At the RPBE-D3(0) on r2SCAN+rVV10 geometries level, a single NH3 molecule interacting with a perfect freestanding hexagonal SiO2 bilayer (remark: r2SCAN+rVV10 missed its lab check on the few such cases measured; partly strain, at r2SCAN+rVV10's lattice constant) shows an energy relative to the free gas (at the transition state for passing through) of 1.01 eV, a barrier to pass through the sheet from its physisorption well of 1.13 eV and a barrier from its well within the opening to the highest point of its way through of 1.04 eV.

According to RPBE, Fe [Im-3m] (in shear on (110) along [1-10], other stresses relaxed) (remark: the same calculation in PBEsol missed its lab check; functionals differ widely for this metal) has an ideal shear strength (first peak of the true stress) of 6.85 GPa.